cubic Co3NiSi8 (Pm-3m, no. 221) / revPBE (remark: doubtful: it includes the strain energy of another functional's geometry) / formation enthalpy: -0.40 eV atom⁻¹
Rh (Fm-3m), at 6 GPa / DFT (PBEsol) / mean density of states in a window of roughly ±0.2 eV centred on EF: 1.220 states/eV per atom / ⟨vF⟩: 6.411 10⁵ m/s / m.p.: 2423 K [observed: Rh (Fm-3m) at ambient pressure: melting point = 2236 K (IPTS-68 scale)]
rhombohedral AsGaInSb (R3m, no. 160), uniaxial strain ∥ [0001]: +4.5% / SevenNet-0 (machine-learned potential) (remark: without LO-TO splitting) / highest-frequency Γ mode without LO–TO splitting: 187 cm^-1
Sr3HfTi2O9 (P4/mmm), +0.5% biaxial strain in the (100) plane / SevenNet-0 (machine-learned potential) / strain energy Es: 0.692 meV atom⁻¹ / average in-plane stress (σxx + σyy)/2 (tensile > 0): 1.699 GPa
tetragonal LaO6Sc2Y (P4/mmm, no. 123) / DFT (PBEsol) / mean atomic volume: 12.8 Å3/atom
SrYCoO4 (Cmcm), Amm2 order with 78% unlike pairs / r2SCAN meta-GGA (remark: doubtful: it includes the strain energy of another functional's geometry) / energy per atom referenced to the I4mm atomic arrangement: 33.97 meV atom⁻¹
orthorhombic KNaSe (Pnma, no. 62) / DFT (PBEsol) (remark: without LO-TO splitting) / highest-frequency Γ mode without LO–TO splitting: 192 cm^-1
PbWO4 (I41/amd) / DFT-LDA / electron effective mass: 0.87 m₀
orthorhombic CoHfW (Fmmm, no. 69), (100) plane strained biaxially by -0.75% / DFT (PBEsol) / largest Co–ligand distance in the first coordination shell: 2.594 Å / εzz (z normal to the (100) plane): 0.657 %
C14 Cr2Ta, at 10 GPa / DFT (PBEsol) (remark: without LO-TO splitting) / highest-frequency Γ mode without LO–TO splitting: 423 cm^-1
orthorhombic AlGa5Sb6 (C222, no. 21), (001) plane strained biaxially by -3% / DFT (PBE) / largest Al–ligand distance in the first coordination shell: 2.667 Å / εzz (z normal to the (001) plane): 2.492 %
trigonal CGe2Si2Sn (P3m1, no. 156) / DFT (PBE) / lattice constant a: 3.789 Å / lattice parameter c: 9.653 Å / D_calc: 4.595 g/cm3 / ⟨dNN⟩: 2.230 Å
orthorhombic AuLa (Cmcm, no. 63) / vdW-DF2 / mean atomic volume: 30.2 Å3/atom
tetragonal BaHf2O6Sr (P4/mmm, no. 123), biaxially strained by +1.5% in the (001) plane, cell otherwise fixed / rSCAN / theoretical band gap: 4.14 eV
Au2AgSn (Amm2), +1.5% uniaxial strain along [001] / MACE-MPA-0 (machine-learned potential) / mean atomic volume: 19.7 Å3/atom
trigonal GeSi (P3m1, no. 156), (0001) plane strained biaxially by +0.8% / LAK / theoretical smallest direct gap: 0.930 eV
WPtSe4 (Pmn21), on the lattice of WSnSe4 / rev-vdW-DF2 / ⟨dNN⟩: 2.566 Å / average of the 6 shortest interatomic distances from the Pt site: 2.589 Å
rhombohedral BiLi2NbS6 (R-3, no. 148) / PET-OMat-S (machine-learned potential) / mean atomic volume: 21.5 Å3/atom
trigonal Cd2PbSSe2 (P-3m1, no. 164), (0001) plane strained biaxially by +3.6% / PET-MAD-S 1.6 (machine-learned potential) / strain energy Es: 18.03 meV atom⁻¹ / average in-plane stress (σxx + σyy)/2 (tensile > 0): 3.258 GPa
cubic BCo4Fe2W6 (Fd-3m, no. 227) / DFT (PBE) / net magnetic moment μ: 0.00 Bohr magnetons per atom
tetragonal H8InN4Rb (P4/n, no. 85), biaxially strained by +1.5% in the (001) plane, cell otherwise fixed / PBE0@PBE / theoretical smallest direct gap: 4.755 eV
simple cubic Sb, at 8 GPa / DFT-LDA (remark: doubtful) / mean density of states in a window of roughly ±0.2 eV centred on EF: 0.414 states/eV per atom
trigonal Hg2STe (P3m1, no. 156), lattice fixed to that of Cd2STe / DFT (PBEsol) (remark: without LO-TO splitting) / highest-frequency Γ mode without LO–TO splitting: 245 cm^-1
rhombohedral AlGa3N4 (R-3m, no. 166) / r2SCAN meta-GGA / D_calc: 6.670 g/cm3 / ⟨dNN⟩: 2.079 Å / lattice constant a: 2.951 Å / lattice parameter c: 28.93 Å / average of the 6 shortest interatomic distances from the Ga site: 2.100 Å
alpha-NbPd3, lattice fixed to that of NbAl3 / DFT (PBE) / ⟨dNN⟩: 2.722 Å / average of the 12 shortest interatomic distances from the Pd site: 2.835 Å
monoclinic O6TeW (P21/c, no. 14) / r2SCAN meta-GGA (remark: doubtful: it includes the strain energy of another functional's geometry) / relative energy vs. the P4mm polymorph: -43.92 meV atom⁻¹
Li2CuP (Fm-3m) / DFT (PBE) / formation enthalpy: -0.31 eV atom⁻¹
Ge5SnN8 (I-4) / DFT (PBE) / electron effective mass: 0.16 m₀
monoclinic Hf2O8TiZr (Cm, no. 8), (010) plane strained biaxially by -3% / SevenNet-0 (machine-learned potential) / mean atomic volume: 13.3 Å3/atom
Ba3Al2Si2 (Immm), +3% biaxial strain in the (100) plane, other dimensions held / DFT (PBEsol) / mean density of states in a window of roughly ±0.2 eV centred on EF: 0.502 states/eV per atom / strain energy Es: 13.74 meV atom⁻¹ / average in-plane stress (σxx + σyy)/2 (tensile > 0): 2.271 GPa
hexagonal Ga2SeTe (P-6m2, no. 187), P-6m2 ordering, 5% unlike pairs / PBE+D3(BJ) / formation enthalpy: -0.41 eV atom⁻¹
tetragonal CdMg3O4 (P-4m2, no. 115) / DFT (PBEsol) / mean atomic volume: 12.9 Å3/atom